Calculated properties

crystal; symmetry; case; theory; average strain perpendicular to the loading direction [%]
Zr6CN3; R3; +2.25% uniaxial strain along [0001]; DFT-PBE; -0.539
trigonal MnCoSeTe; P3m1; +0.5% uniaxial strain along [0001]; DFT-PBEsol; -0.214
LiVO2; I41/amd; -2.4% uniaxial strain along [110]; DFT-PBE; 0.758
Al2Se3; P-3m1; +1.6% uniaxial strain along [1-100]; PBE+D3(BJ); -0.337